Simulation summary

With PBEsol, we obtain for Cr3W6Re2 (space group C2/m) an electronic DOS in a window of about ±0.4 eV centered on the Fermi energy of 0.865 states/eV per atom, a G_VRH of 137.5 GPa, a Young's modulus E in the Hill approximation of 360.3 GPa, a νH of 0.310, a longitudinal wave speed cL in a polycrystal of 5.411 km s⁻¹ and a polycrystalline transverse sound velocity of 2.836 km s⁻¹.
Calculations on orthorhombic TaNb5Mo6 (space group Immm) (ε_biax = -3% in the (100) plane) with r2SCAN yield an electronic DOS in a window of about ±0.4 eV centered on the Fermi energy of 0.641 states/eV per atom, a strain energy of 32.45 meV/atom and an average of the two in-plane principal stresses (tension taken as positive) of -10.84 GPa.
With PBEsol, we obtain for MgFeCu2N (space group P4/mmm) an electronic DOS in a window of about ±0.4 eV centered on the Fermi energy of 0.524 states/eV per atom.
Calculations on hexagonal ordered InSb0.5As0.5 (space group P-6m2) with PBEsol yield an electronic DOS in a window of about ±0.4 eV centered on the Fermi energy of 0.446 states/eV per atom.
With optB88-vdW, we obtain for cubic WGa12 (space group Im-3) (in the WAl12 lattice) an electronic DOS in a window of about ±0.4 eV centered on the Fermi energy of 0.309 states/eV per atom.
With rSCAN, we obtain for orthorhombic MgSnS2 (space group Pmmm) an electronic DOS in a window of about ±0.4 eV centered on the Fermi energy of 0.052 states/eV per atom.
Calculations on orthorhombic TiCo6Al6 (space group Immm) (biaxially strained by +2% in the (001) plane, cell otherwise fixed) with PBEsol yield an electronic DOS in a window of about ±0.4 eV centered on the Fermi energy of 1.095 states/eV per atom, a spin polarisation of the electronic states near the Fermi level of -36.69 %, a largest local spin magnetic moment μ_spin of 0.772 μB, a strain energy of 10.98 meV/atom and an average of the two in-plane principal stresses (tension taken as positive) of 6.723 GPa.
With PBEsol, we obtain for TiV15 (space group Pm-3m) an electronic DOS in a window of about ±0.4 eV centered on the Fermi energy of 1.641 states/eV per atom.
With OFR2, we obtain for NbMoSi (space group Pnma) (at 15 GPa) an electronic DOS in a window of about ±0.4 eV centered on the Fermi energy of 0.636 states/eV per atom.
With optB88-vdW, we obtain for GaAs5 (space group Cc) (at 8 GPa) an electronic DOS in a window of about ±0.4 eV centered on the Fermi energy of 0.322 states/eV per atom.
Calculations on bismuth iridate pyrochlore with optB86b-vdW yield an electronic DOS in a window of about ±0.4 eV centered on the Fermi energy of 0.356 states/eV per atom.
Calculations on triclinic Ti4CoNi3 (space group P-1) (P-1 ordered phase, 50% dissimilar pairs) with r2SCAN yield an electronic DOS in a window of about ±0.4 eV centered on the Fermi energy of 0.723 states/eV per atom and a total energy minus that of the Cm configuration in which 50% of pairs are unlike of -2.282 meV/atom.
Calculations on HfNi6Ge6 (space group P6/mmm) (+1.5% biaxial strain in the (0001) plane) with LDA yield an electronic DOS in a window of about ±0.4 eV centered on the Fermi energy of 0.589 states/eV per atom.
With HSE06, we obtain for monoclinic NiPtAg4Cu10 (space group Pm) (+3% strain along [001], no Poisson relaxation) an electronic DOS in a window of about ±0.4 eV centered on the Fermi energy of 0.266 states/eV per atom.
With LDA, we obtain for monoclinic ZrTa6C7 (space group C2/m) an electronic DOS in a window of about ±0.4 eV centered on the Fermi energy of 0.303 states/eV per atom.
Calculations on rhombohedral Ca2ReRh3 (space group R-3m) with N12 yield an electronic DOS in a window of about ±0.4 eV centered on the Fermi energy of 0.635 states/eV per atom.
Calculations on Co2Cu7Sn3 (space group P3m1) with LDA yield an electronic DOS in a window of about ±0.4 eV centered on the Fermi energy of 0.566 states/eV per atom, a spin polarisation of the electronic states near the Fermi level of -7.40 % and a largest local spin magnetic moment μ_spin of 0.238 μB.
With PBEsol, we obtain for ZrNbCu2Sn4 (space group Cm) (at 8 GPa) an electronic DOS in a window of about ±0.4 eV centered on the Fermi energy of 0.313 states/eV per atom.
Calculations on Ba3RuS6 (space group R-3c) with r2SCAN yield an electronic DOS in a window of about ±0.4 eV centered on the Fermi energy of 0.853 states/eV per atom.
With PBEsol, we obtain for tetragonal V2MnPd9 (space group P4/mmm) an electronic DOS in a window of about ±0.4 eV centered on the Fermi energy of 0.862 states/eV per atom, a spin polarisation of the electronic states near the Fermi level of 45.73 %, a G_VRH of 92.03 GPa, a Young's modulus E in the Hill approximation of 239.9 GPa, an elastic stiffness c11 of 284.7 GPa and an elastic stiffness c12 of 165.1 GPa.
With optB88-vdW, we obtain for trigonal ordered Ti0.25Zr0.75Se1.5Te0.5 (space group P3m1) (P = 4.5 GPa) an electronic DOS in a window of about ±0.4 eV centered on the Fermi energy of 0.308 states/eV per atom.
With LDA, we obtain for monoclinic Pt3TiTeSe7 (space group Cm) an electronic DOS in a window of about ±0.4 eV centered on the Fermi energy of 0.270 states/eV per atom.
With HSE06, we obtain for Ti2NbSn (space group P42/mmc) an electronic DOS in a window of about ±0.4 eV centered on the Fermi energy of 0.642 states/eV per atom, a spin polarisation of the electronic states near the Fermi level of -12.27 % and a largest local spin magnetic moment μ_spin of 0.940 μB.
With PBEsol, we obtain for trigonal Nb3WSi2C6 (space group P3m1) an electronic DOS in a window of about ±0.4 eV centered on the Fermi energy of 0.444 states/eV per atom.